Simulation summary

Formula  System  Method  Remark  Segregation energy from its most stable site in bulk W (negative if bound) (most stable site) [eV]
N at the Σ3 (110) twist grain boundary in bcc W  1.17 solute atoms per nm²  r²SCAN  this method missed its lab check  -1.71